cross-layer F_SV_S complex in suspended monolayer 2H-WS2 / hybrid DFT (HSE06) / most stable charge with Fermi level in mid gap 0.00 e / highest stable charge 1 e / lowest stable charge -1 e
freestanding 1T-PtS2 monolayer with one Pd adatom / r²SCAN+rVV10 / most stable charge with Fermi level in mid gap 0.00 e
substitutional P on the Cl site in freestanding BiOCl monolayer / dielectric-dependent range-separated hybrid r²SCAN (remark: a further charge may be stable) / most stable charge with Fermi level in mid gap 2 e / highest stable charge 2 e / lowest stable charge -2 e
freestanding 1T-SnS2 monolayer with one Al adatom / hybrid DFT (HSE06) (remark: a further charge may be stable; a charge is only barely stable) / most stable charge with Fermi level in mid gap 1 e / highest stable charge 2 e / lowest stable charge -1 e